{"compound": "orthorhombic C9H6O", "space_group": "P2_12_12_1, no. 19", "method": "r2SCAN+rVV10 shifted to the HSE06 gap", "long-wavelength index of refraction": 1.91, "ε∞": 3.65, "n at 589 nm": 2.02, "long-wavelength birefringence": 0.794, "double refraction for 589 nm light": 0.982, "threshold energy for direct absorption of 1 per micrometer [eV]": 3.42}
{"compound": "monoclinic Ag2HgSnSeS3", "space_group": "Cm, no. 8", "method": "r2SCAN+rVV10", "11 component of the elastic stiffness tensor in Voigt notation [GPa]": 81.2, "12 component of the elastic stiffness tensor in Voigt notation [GPa]": 32.7, "13 component of the elastic stiffness tensor in Voigt notation [GPa]": 49.7, "22 component of the elastic stiffness tensor in Voigt notation [GPa]": 66.0, "23 component of the elastic stiffness tensor in Voigt notation [GPa]": 42.4, "33 component of the elastic stiffness tensor in Voigt notation [GPa]": 63.5}